Computed values

Formula, Space group, Functional, Formation energy [eV atom⁻¹]
ordered ZnS0.75Se0.25, P3m1, PBE, -0.8
Co3NiSi8, Pmmm, MACE-MPA-0 (machine-learned potential), -0.5
ordered ZnTe0.25Se0.75, P-43m, PET-OMat-S (machine-learned potential), -0.6
Hf2CAs, R-3m, PBE, -1.0